Simulation summary

compound & symmetry & method & remark & energy of mixing ΔE$_{mix}$ (reference states: SiC and SiGe, both in space group P63mc) [meV atom⁻¹] \\
\hline
Si$_{2}$GeC & P3m1 & PET-MAD-S 1.6 (machine-learned potential) & doubtful: the cell and its end members may not have kept one structure & 499.1 \\